| formula | space group | theory | orientationally averaged effective hole mass (harmonic average) [m_0] |
|---|---|---|---|
| Al2BP3 | I-4m2, No. 119 | LDA | 0.333 |